crystal  symmetry  method  result
TaNb7Mo4  I4/mmm, No. 139  BEEF-vdW  volume 17.3 Å³/atom
Hg2Cd2Se2TeS  P1, No. 1  PET-OMat-S+D3(BJ) (machine-learned potential)  shear modulus (Hill average) 12.50 GPa; Young's modulus (Hill average) 34.39 GPa; Poisson's ratio (Hill average) 0.376; longitudinal speed of sound in a polycrystal 3.075 km/s; transverse speed of sound in a polycrystal 1.373 km/s; elastic Debye temperature 149.2 K